Simulation summary

DFT-PBEsol run on Pd diffusion along the [1-100] symmetric tilt boundary with a (11-22) boundary plane in hcp Ru (remark: the same calculation in r2SCAN missed its lab check) finished: substitutional Pd energy relative to the most stable Pd site there = 0.00 eV, E(Pd_Ru + V_Ru pair) − E(most stable Pd state there) = 2.26 eV
RPBE//r2SCAN+rVV10 run on (111) surface of BaF2, reaction Ba* + 2 F* + 2 CH3OH(g) → Ba vacancy + Ba(OCH3)2(g) + 2 HF(g) at a top Ba atom (originally bonded to 7 F), surface unit cell of 1.48 nm² (remark: r2SCAN+rVV10 missed its lab check on which materials etch) finished: ΔE_rxn per atom removed (overall reaction) = 5.84 eV
PBEsol on HSE06 geometries run on amorphous HfO2 film on amorphous In2O3, In vacancy with added 3 H (charge 0; 3.4 Å into the amorphous In2O3 from the interface; nearest its centre are H at 0.6 Å, O at 1.4 Å and H at 1.8 Å) in a stack (remark: atoms' shifts narrowly missed their lab check; one small model of the interface; includes a wider rearrangement of the stack) finished: initial-state contribution to the defect-induced Hf 4f binding-energy shift of an atom 2.9 Å from the defect's center = -0.25 eV, initial-state contribution to the defect-induced O 1s binding-energy shift of an atom 2.9 Å from the defect's center = -0.22 eV, initial-state contribution to the defect-induced In 3d binding-energy shift of an atom 2.9 Å from the defect's center = 0.23 eV, initial-state ΔBE(In 3d) due to the defect (single atom, 3rd highest ΔBE of 3 site types 3.8 Å from defect center) = -0.02 eV, defect-caused initial-state shift of the In 3d binding energy averaged over the 2 atoms 3.8 Å from the defect's center that form the 2nd highest-valued of 3 sorts there = 0.17 eV, initial-state In 3d core-level shift (CLS) in binding energy due to the defect for a single atom at 3.8 Å from its centre (highest in value of 3 inequivalent sites there) = 0.31 eV
rev-vdW-DF2 run on Ru(chd)(CO) adsorbed on Al/Ru-terminated RuAl(110), chd: 1,3-cyclohexadiene (remark: this method missed its lab check) finished: energy of formation from Ru(s), CH4(g), H2O(g) and H2(g) = 6.31 eV
DFT-HSE06 run on α-Al2O3 (R-3c), Y on Al's site next to interstitial O, charge +1, spin 1/2, about C1 symmetry, nucleus: O with 3 Al at 1.82 to 1.95 Å and 1 Y at 2.08 Å, 2.38 Å from the atom with the most spin finished: l = 1 component of the spin population in the atom's PAW sphere = 0.022 electrons
r2SCAN-D4//ωB97X-D3(BJ) run on gas-phase process Co(CO)2(NO)·py + e⁻ → Co(CO)2(NO)⁻ + py⁺ + e⁻, py: pyridine (remark: not checked against measurements) finished: thermochemical threshold E_th(0 K) = 8.07 eV
DFT-HSE06 run on N on O's site near the interface of amorphous HfO2 on amorphous InGaZn4O7, 0.8 Å into the amorphous InGaZn4O7 from interface 2, at a site bonded to 1 Hf + 1 In + 2 Zn (remark: one site in one model; a metastable level; the glass itself may hold the carrier; this method missed its lab check) finished: thermodynamic transition level ε(0/-1) relative to the valence band maximum of amorphous InGaZn4O7 = 1.53 eV, depth of the (0/-1) defect level below the conduction band edge of amorphous InGaZn4O7 = 0.95 eV, thermodynamic transition level ε(0/-1) relative to the valence band maximum of amorphous HfO2 = 1.55 eV, depth of the (0/-1) defect level below the conduction band edge of amorphous HfO2 = 4.01 eV
DFT-r2SCAN run on RhSi (Pnma, no. 62), diffusion of interstitial Ar, Ar on a Si site with the Si atom pushed out at rest, highest saddle for 3D diffusion, Ar coordinated by 3 Rh and 3 Si, host Rh and Si displaced from lattice sites (remark: rough, from a coarse k-mesh) finished: trace of the relaxation volume tensor = 28.8 Å3
DFT-r2SCAN run on zinc-blende SiGe (F-43m), C on Si's site next to interstitial H, an ordered alloy, charge 0, C3v symmetry, atom: the defect's C, with 1 H and 3 Ge as neighbours finished: highest single-atom vibrational wavenumber with all other atoms frozen = 869 cm⁻¹, Einstein wavenumber along the intermediate principal axis (all other atoms fixed) = 569 cm⁻¹, single-atom vibrational frequency in the softest direction with all other atoms frozen = 569 cm⁻¹
PBEsol ΔSCF on r2SCAN+rVV10 geometries run on hydroxyl-covered monoclinic HfO2(001) with a bridging OH density of 7.6 × 10¹⁴ cm⁻², Zn atom (in C2H5Zn; bonded to C, and to 3 O of the surface) of the adsorbed product of the step O-H* + ZnEt2 → O-ZnEt* + C2H6, adsorbed at a surface density of 0.95 × 10¹⁴ per cm² (remark: its lab check passed, but had no case like this; its calibration, in a metal, may not carry over; the product may have lower forms) finished: binding energy E_b of the zinc 2p3/2 level with respect to the vacuum level of the surface without adsorbates (calibrated to one measured line) = 1026.28 eV
r2SCAN+rVV10 run on (0001) surface of α-quartz SiO2 bearing 9.7 geminal silanols per nm², band of the symmetric Hf-Cl stretch of Cl bonded to Hf (one mode per cell) at the reacting site after the step O-H* + HfCl4 → O-HfCl3* + HCl, 1.4 nm² supercell (remark: the product may have lower forms) finished: d_avg of the bonds involved in the stretching mode = 2.358 Å, Cartesian force constant of the bonded pair projected onto the bond axis = 11.7 eV/Å²
PBEsol on r2SCAN+rVV10 geometries run on a shorted capacitor of polar (Pca21) Hf0.5Zr0.5O2 (111) between Ru(0001) electrodes, 6 cation planes thick, ordered alloy, hcp Ru strained to fit the film, single domain, polarization counted from cubic fluorite, with Ga in place of all the outermost cations and 1/2 O removed for each outermost cation at its top interface (remark: not checked against measurements; an interface reacted; such voltages were far off in lab checks, mostly with the wrong sign) finished: internal bias voltage at zero displacement field (top minus bottom electron barrier height) = 0.42 V
RPBE//r2SCAN+rVV10 run on hydroxylated β-Ga2O3(010) with 5.8 terminal and 5.8 bridging OH/nm², reaction O-H* + Sn(OMe)4 → O-Sn(OMe)3* + MeOH (first ligand exchange), surface cell area 1.37 nm² (remark: r2SCAN+rVV10 missed its lab check on barriers; a higher saddle may lie on the way; other bonds change too; the path ends above the lowest product, and the step's own rise may be far lower) finished: overall activation energy, largest rise from any state to a later one, with desorption included = 0.79 eV
LAK on r2SCAN geometries run on amorphous oxide of In and Zn in the atomic ratio 5:1, In atom (bonded to 5 O; 3.66 Å from the defect) at interstitial H (charge +1; as a hydroxyl; nearest metals Zn at 2.3 Å, In at 2.4 Å, In at 2.4 Å, In at 2.6 Å and In at 3.7 Å) (remark: such values missed their lab check, which had only other elements; a learned potential made the glass; the sign means little, as η is near 1) finished: ¹¹⁵In nuclear quadrupole coupling constant (C_Q) = 325 MHz
ωB97M-V//ωB97X-D3(BJ) run on the gas-phase dissociation Co(CO)2(NO)(PMe3)⁺ → Co(CO)2(PMe3)⁺ + NO (remark: not checked against measurements; far from the other functionals; spin-contaminated) finished: dissociation energy at 0 K = 0.80 eV
DFT-HSE06 run on zinc-blende GaAs (F-43m), N on As's site next to Se on As's site, charge 0, spin 1/2, about Cs symmetry, nucleus: N with 4 Ga at 2.04 to 2.07 Å, part of the defect, 2.04 Å from the atom with the most spin (remark: this charge is never the stable one; the cell is far too small for this state) finished: ¹⁴N HFC principal value A_ii (lowest in magnitude) = 154 MHz, intermediate-magnitude principal value of the ¹⁴N hyperfine tensor = 154 MHz, ¹⁴N HFC tensor principal value of greatest magnitude = 155 MHz, core contribution to A_iso(¹⁴N) = 3.93 MHz
B3LYP-D4/C-PCM run on the third intermediate in the aqueous cleavage of the Si-O bond of SiF3-OSi(OH)3 (a cluster model of SiO2) by OH⁻, 6 further explicit waters, etchant at 1 mol/L, associative path; at this point: adduct finished: Si–O(leaving group) distance = 1.706 Å
r2SCAN-D4//ωB97X-D3(BJ) run on gaseous P(OH)(OiPr)2, name: hydroxydiisopropoxyphosphine (remark: not checked against measurements) finished: vertical ionization energy = 8.67 eV, adiabatic ionization energy = 7.58 eV, AEA (anion consists of loosely bound fragments) = 0.27 eV, VDE of the anionic complex of weakly interacting fragments = 1.51 eV
rev-vdW-DF2 run on reaction Ni(CH2CHCH2)(Cp)* → Ni(CH2CCH2)(Cp)* + H* on Ni-terminated δ-Ni2Si(100) (axes b < a < c) precovered with 22.9 Ni per nm², 1.05 nm² surface supercell (remark: this method missed its lab check on clean surfaces' barriers; an adsorbate's ring lies on the surface, and has nearly left its metal; an adsorbed state may be short-lived; the program warned about an electronic state) finished: forward activation barrier from the adsorbed reactant = 1.05 eV
LAK on r2SCAN geometries run on amorphous oxide of Ga and Zn in the atomic ratio 2:1, O atom (bonded to 3 Ga; 3.11 Å from the defect) at an O vacancy (charge +2; the missing O was bonded to 2 Ga and 1 Zn; nearest metals Zn at 1.9 Å, Ga at 1.9 Å, Ga at 3.0 Å, Zn at 3.3 Å and Ga at 3.5 Å) (remark: such values missed their lab check; a learned potential made the glass) finished: ¹⁷O quadrupole coupling C_Q (eQV_zz/h) = 4.24 MHz
rev-vdW-DF2 run on Zr(CH2)(CH3)* splitting into Zr(CH3)* and CH2* on the (110) facet of D0₂₃-ZrAl3, Al-terminated (remark: this method puts whole depositions too far uphill) finished: energy of reaction with all species adsorbed separately = 0.21 eV
DFT-HSE06 run on GaAl3P4 (P-43m, no. 215), H incorporated on the P sublattice, chemically ordered alloy (remark: a charge may not be stable) finished: q_min (lowest stable charge state) = -2 e
r2SCAN+rVV10//rev-vdW-DF2 run on Cu(cyclo[CH2CH2CHCHCH2CHCHCH]) adsorbed on Al/Cu-terminated η2-CuAl(001) (axes b < c < a) (remark: the same calculation in rev-vdW-DF2 missed its lab check) finished: ΔE_f (vs. Cu(s), CH4(g), H2(g)) = 8.91 eV
r2SCAN+rVV10 run on β-Si3N4(0001) with a mixed termination of 6.0 NH and 6.0 F per nm², etch step (*N)2SiF2 + CHF3(g) → (*N)SiF3 + *N(CHF2) (CHF3 breaking the Si-N back bond; once the site has reacted with 1 HF; the site also has a dative bond to *NH2), 1.50 nm² supercell finished: Δμ_⊥ per cell (initial surface → TS, outward positive) = 0.55 e Å, outward supercell dipole with surface-bound products minus that of the starting surface = 0.00 e Å